Simulation summary

Within r²SCAN, a neutral Ga vacancy (site 2 of 2) in In2Ga2STe5 in Cm (30-atom cell, from the pure elements) is found to have a defect formation energy of 1.87 eV. Within WC, titanium incorporated on the hafnium sublattice (Ti_Hf) in ordered Hf0.5Zr0.5Cr2 in F-43m, No. 216 (1 out of 4) is found to have a density of states within about 0.4 eV of the Fermi energy of 0.805 states/eV per atom. Within HISS, Ba7Al4Ge9 in Fmm2 is found to have a density of states within about 0.4 eV of the Fermi energy of 0.260 states/eV per atom. Within r²SCAN, a (110)-oriented film of MgSc2Ir (≈9-Å-thick layer with the outermost Ir substituted by Rh, indices in the ordered crystal's lattice basis) is found to have a calculated E_g of 0.00 eV. Within HSE06+D3, Bi2Sb4SeTe8 in Cm, No. 8 is found to have a calculated smallest direct gap of 0.630 eV. Zinc incorporated on the magnesium sublattice (Zn_Mg) in MgZr2In in P4/mmm, No. 123 (1 out of 8) was studied in SOGGA, where its density of states within about 0.4 eV of the Fermi energy equals 0.842 states/eV per atom. Within PET-MAD-S 1.6 (machine-learned potential), In2Ga3AlSb6 in P-4m2 is found to have a heat of formation of -0.23 eV per atom. WTiSi2C4 in P3m1, No. 156 was studied in rev-vdW-DF2, where its density of states within about 0.2 eV of the Fermi energy equals 0.297 states/eV per atom. Within PET-OMat-S (machine-learned potential), TaWCr2 in P4/mmm, No. 123 is found to have a modulus of rigidity (Hill average) of 94.78 GPa, an E_VRH of 251.9 GPa, an elastic modulus C11 of 364.9 GPa, an elastic modulus C12 of 217.9 GPa, an elastic modulus C13 of 153.3 GPa and an elastic modulus C33 of 429.2 GPa. Within rVV10, a two-dimensional structure of AsS2 in C2, No. 5 (N = 2 layers) is found to have a cleavage energy E_cl of 0.39 J/m². Within r²SCAN, Y2CrMoCSi2(010) in Cm, No. 8 (thickness t = 9.3 Å) is found to have a work function of 3.81 eV. Within HSE06+D3, a two-dimensional structure of ordered InTe0.5Se0.5 in P-3m1, No. 164 (N = 2 layers) is found to have a cleavage energy E_cl of 0.19 J/m².